With r2SCAN+rVV10, we obtain for the tetragonal P42/nmc phase of Hf0.5Zr0.5O2 with Si on 6.25% of the cation sublattice and charge-uncompensated vacancies on 3.12% of the O sublattice (stress-free, one quasi-random Hf15Zr15Si2O62 cell) (remark: not checked against measurements; the tetragonal cell is distorted, and is tetragonal only on average) a bulk modulus (Voigt–Reuss–Hill average) of 152 GPa and a polycrystalline shear modulus in the Hill approximation of 52 GPa.

Calculations on Pca2_1 HfO2:(Y,Ce) with 12.5% Y and 6.25% Ce on the cation sublattice and 3.12% charge-compensating V_O on the O sublattice (stress-free, one quasi-random Hf26Y4Ce2O62 cell) with r2SCAN+rVV10 (remark: not checked against measurements; the polar phase is strongly distorted) yield a bulk modulus (Voigt–Reuss–Hill average) of 216 GPa and a polycrystalline shear modulus in the Hill approximation of 89 GPa.

Calculations on Hf0.5Zr0.5O2:Bi (Pca2₁, 12.5% cation-site substitution, 3.12% of O sites vacant for charge balance) (stress-free, one quasi-random Hf14Zr14Bi4O62 cell) with LDA (remark: not checked against measurements) yield a bulk modulus (Voigt–Reuss–Hill average) of 192 GPa and a polycrystalline shear modulus in the Hill approximation of 87 GPa.

Calculations on polar orthorhombic (Pca21) Hf0.5Zr0.5O2 with Sc on 6.25% of the cation sites and compensating vacancies on 1.56% of the O sites (stress-free, one quasi-random Hf15Zr15Sc2O63 cell) with HSE (remark: not checked against measurements) yield a bulk modulus (Voigt–Reuss–Hill average) of 211 GPa and a polycrystalline shear modulus in the Hill approximation of 107 GPa.